{"compound": "Ag3RuS8", "space_group": "P1", "method": "derived from the RPA on formation and cohesion (on r2SCAN's orbitals)", "ΔEf per S atom (RPA) [eV]": 0.01}